{"compound": "KScTe2", "space_group": "R-3m", "method": "PET-OMat-S (machine-learned potential)", "elastic constant C44 [GPa]": 17.23, "Voigt-Reuss-Hill Poisson ratio ν_VRH": 0.258, "polycrystalline longitudinal elastic wave velocity vl [km/s]": 3.513, "aggregate shear-wave velocity VS [km/s]": 2.006, "Debye characteristic temperature from elastic data [K]": 206.8}
{"compound": "CrRuCo4Al2", "space_group": "R-3m", "method": "SevenNet-0 (machine-learned potential)", "elastic constant C44 [GPa]": 41.54, "Voigt-Reuss-Hill Poisson ratio ν_VRH": 0.396, "polycrystalline longitudinal elastic wave velocity vl [km/s]": 6.032, "aggregate shear-wave velocity VS [km/s]": 2.506, "Debye characteristic temperature from elastic data [K]": 369.9}
{"compound": "Pd3Ni3Ag2AuGa6", "space_group": "R3", "method": "PET-OMat-S (machine-learned potential)", "elastic constant C44 [GPa]": 28.48, "Voigt-Reuss-Hill Poisson ratio ν_VRH": 0.359, "polycrystalline longitudinal elastic wave velocity vl [km/s]": 4.158, "aggregate shear-wave velocity VS [km/s]": 1.953, "Debye characteristic temperature from elastic data [K]": 259.4}
{"compound": "MgCo2", "space_group": "Fd-3m", "method": "PBEsol", "elastic constant C44 [GPa]": 75.08, "highest spin magnetic moment among all atomic sites [μ_B]": 1.553, "Voigt-Reuss-Hill Poisson ratio ν_VRH": 0.300, "polycrystalline longitudinal elastic wave velocity vl [km/s]": 6.020, "aggregate shear-wave velocity VS [km/s]": 3.216, "Debye characteristic temperature from elastic data [K]": 457.1}
{"compound": "Y3Co7Au2", "space_group": "R-3m", "method": "MACE-MPA-0 (machine-learned potential)", "elastic constant C44 [GPa]": 29.05, "Voigt-Reuss-Hill Poisson ratio ν_VRH": 0.353, "polycrystalline longitudinal elastic wave velocity vl [km/s]": 4.313, "aggregate shear-wave velocity VS [km/s]": 2.056, "Debye characteristic temperature from elastic data [K]": 273.4}
{"compound": "Pb2CdSnTe4", "space_group": "R3m", "method": "PET-OMat-S (machine-learned potential)", "elastic constant C44 [GPa]": 11.14, "Voigt-Reuss-Hill Poisson ratio ν_VRH": 0.350, "polycrystalline longitudinal elastic wave velocity vl [km/s]": 2.439, "aggregate shear-wave velocity VS [km/s]": 1.170, "Debye characteristic temperature from elastic data [K]": 121.9}
{"compound": "Pd3Si4", "space_group": "R-3m", "method": "PET-MAD-S 1.6 (machine-learned potential)", "elastic constant C44 [GPa]": 62.89, "Voigt-Reuss-Hill Poisson ratio ν_VRH": 0.346, "polycrystalline longitudinal elastic wave velocity vl [km/s]": 5.678, "aggregate shear-wave velocity VS [km/s]": 2.754, "Debye characteristic temperature from elastic data [K]": 367.7}
{"compound": "Ir7RhNi2", "space_group": "P3m1", "method": "PET-OMat-S (machine-learned potential)", "elastic constant C44 [GPa]": 70.60, "Voigt-Reuss-Hill Poisson ratio ν_VRH": 0.334, "polycrystalline longitudinal elastic wave velocity vl [km/s]": 4.851, "aggregate shear-wave velocity VS [km/s]": 2.423, "Debye characteristic temperature from elastic data [K]": 336.7}
{"compound": "CsRbPdC2", "space_group": "P3m1", "method": "MACE-MPA-0 (machine-learned potential)", "elastic constant C44 [GPa]": 2.78, "Voigt-Reuss-Hill Poisson ratio ν_VRH": 0.338}
{"compound": "NdAuIn3", "space_group": "I4mm", "method": "PET-OMat-S (machine-learned potential)", "elastic constant C44 [GPa]": 3.42, "Voigt-Reuss-Hill Poisson ratio ν_VRH": 0.422}
{"compound": "CaTa7O9", "space_group": "P4/mmm", "method": "MACE-MPA-0 (machine-learned potential)", "elastic constant C44 [GPa]": 56.05, "Voigt-Reuss-Hill Poisson ratio ν_VRH": 0.338, "polycrystalline longitudinal elastic wave velocity vl [km/s]": 5.169, "aggregate shear-wave velocity VS [km/s]": 2.556, "Debye characteristic temperature from elastic data [K]": 364.6}
{"compound": "MgZrPdIn", "space_group": "F-43m", "method": "PBEsol", "elastic constant C44 [GPa]": 55.01, "Voigt-Reuss-Hill Poisson ratio ν_VRH": 0.379}
{"compound": "Cs3CrO8", "space_group": "I-42m", "method": "SevenNet-0+D3(BJ) (machine-learned potential)", "elastic constant C44 [GPa]": 7.81, "Voigt-Reuss-Hill Poisson ratio ν_VRH": 0.352, "polycrystalline longitudinal elastic wave velocity vl [km/s]": 2.887, "aggregate shear-wave velocity VS [km/s]": 1.379, "Debye characteristic temperature from elastic data [K]": 176.3}
{"compound": "V2InN", "space_group": "R3m", "method": "PET-OMAD-S (machine-learned potential)", "elastic constant C44 [GPa]": 73.89, "Voigt-Reuss-Hill Poisson ratio ν_VRH": 0.274, "polycrystalline longitudinal elastic wave velocity vl [km/s]": 5.673, "aggregate shear-wave velocity VS [km/s]": 3.165, "Debye characteristic temperature from elastic data [K]": 447.9}
{"compound": "Mg4ZnS5", "space_group": "R3m", "method": "PET-OMAD-S (machine-learned potential)", "elastic constant C44 [GPa]": 15.59, "Voigt-Reuss-Hill Poisson ratio ν_VRH": 0.352, "polycrystalline longitudinal elastic wave velocity vl [km/s]": 5.874, "aggregate shear-wave velocity VS [km/s]": 2.804, "Debye characteristic temperature from elastic data [K]": 335.8}
{"compound": "Nb3MoAl2B2", "space_group": "P3m1", "method": "PET-OMat-S (machine-learned potential)", "elastic constant C44 [GPa]": 124.1, "Voigt-Reuss-Hill Poisson ratio ν_VRH": 0.247, "polycrystalline longitudinal elastic wave velocity vl [km/s]": 6.736, "aggregate shear-wave velocity VS [km/s]": 3.903, "Debye characteristic temperature from elastic data [K]": 522.7}
{"compound": "Ru5InAl4", "space_group": "P4/mmm", "method": "PET-OMAD-S (machine-learned potential)", "elastic constant C44 [GPa]": 117.6, "Voigt-Reuss-Hill Poisson ratio ν_VRH": 0.297, "polycrystalline longitudinal elastic wave velocity vl [km/s]": 6.054, "aggregate shear-wave velocity VS [km/s]": 3.251, "Debye characteristic temperature from elastic data [K]": 450.8}
{"compound": "SrAg2Te2", "space_group": "P-3m1", "method": "HSE06", "remark": "doubtful: the cell is unstable against strain in DFT", "elastic constant C44 [GPa]": 3.26, "Voigt-Reuss-Hill Poisson ratio ν_VRH": 0.392}
{"compound": "Nb2VPd12", "space_group": "I4/m", "method": "SevenNet-0 (machine-learned potential)", "elastic constant C44 [GPa]": 63.43, "Voigt-Reuss-Hill Poisson ratio ν_VRH": 0.403, "polycrystalline longitudinal elastic wave velocity vl [km/s]": 4.571, "aggregate shear-wave velocity VS [km/s]": 1.840, "Debye characteristic temperature from elastic data [K]": 249.0}
{"compound": "InAlPSb", "space_group": "P-4m2", "method": "PBEsol", "elastic constant C44 [GPa]": 36.81, "Voigt-Reuss-Hill Poisson ratio ν_VRH": 0.291, "empirically predicted hardness HV [GPa]": 4.362, "polycrystalline longitudinal elastic wave velocity vl [km/s]": 4.654, "aggregate shear-wave velocity VS [km/s]": 2.527, "Debye characteristic temperature from elastic data [K]": 279.7}
{"compound": "Al7P2AsSb4", "space_group": "R3m", "method": "PET-MAD-S 1.6 (machine-learned potential)", "elastic constant C44 [GPa]": 30.04, "Voigt-Reuss-Hill Poisson ratio ν_VRH": 0.267, "empirically predicted hardness HV [GPa]": 4.967, "polycrystalline longitudinal elastic wave velocity vl [km/s]": 5.268, "aggregate shear-wave velocity VS [km/s]": 2.969, "Debye characteristic temperature from elastic data [K]": 332.6}
{"compound": "SnZn3", "space_group": "Pm-3m", "system": "on the lattice of SnNi3", "method": "LDA", "elastic constant C44 [GPa]": 69.83, "Voigt-Reuss-Hill Poisson ratio ν_VRH": 0.378, "polycrystalline longitudinal elastic wave velocity vl [km/s]": 6.617, "aggregate shear-wave velocity VS [km/s]": 2.934, "Debye characteristic temperature from elastic data [K]": 428.6}
{"compound": "V7Ru", "space_group": "I4/mmm", "method": "MACE-MPA-0 (machine-learned potential)", "elastic constant C44 [GPa]": 53.12, "Voigt-Reuss-Hill Poisson ratio ν_VRH": 0.359, "polycrystalline longitudinal elastic wave velocity vl [km/s]": 6.564, "aggregate shear-wave velocity VS [km/s]": 3.076, "Debye characteristic temperature from elastic data [K]": 433.4}
{"compound": "CdCuTiSe4", "space_group": "I-4", "method": "MACE-MPA-0 (machine-learned potential)", "remark": "doubtful: it relaxed to a cell whose proportions differ from the given one's by over 8%", "elastic constant C44 [GPa]": 9.89, "Voigt-Reuss-Hill Poisson ratio ν_VRH": 0.290, "polycrystalline longitudinal elastic wave velocity vl [km/s]": 2.409, "aggregate shear-wave velocity VS [km/s]": 1.310, "Debye characteristic temperature from elastic data [K]": 145.5}